DFT results

We ran r2SCAN on orthorhombic NbNi (No. 63) and found that its formation energy per atom is -0.12 eV per atom. As measured, NbNi (phase not stated) has a formation enthalpy of -45.2 kJ/mol. We ran r2SCAN on rhombohedral Fe9Ga (No. 166) and found that its shear elastic modulus is 54 GPa and its Young's modulus is 147 GPa. When orthorhombic yttrium(III) selenide (Y2Se3) (No. 70) is calculated with diffusion Monte Carlo on cohesion (with LDA's fixed nodes), the atomisation energy per atom calculated with diffusion QMC is 5.57 eV per atom. We ran r2SCAN+rVV10 on Ta3Se2 (I4/mmm) and found that its mean atomic volume is 19.4 Å³/atom.